First-principles data

| crystal | case | functional | remark | CN_eff(Ta) | mean interatomic distance from Ta to its bonded neighbors [Å] | CN_eff(Hf) | mean interatomic distance from Hf to its bonded neighbors [Å] | CN_eff(Ba) | mean interatomic distance from Ba to its bonded neighbors [Å] |
|---|---|---|---|---|---|---|---|---|---|
| (Ba, Ta)-codoped t-HfO2 (P42/nmc) with dopants on 3.12% and 6.25% of cation sites, respectively | stress-free, one quasi-random Hf29Ta2BaO64 cell | r2SCAN+rVV10 | the tetragonal cell is distorted, and is tetragonal only on average | 5.7 | 1.981 | 6.7 | 2.139 | 7.9 | 2.524 |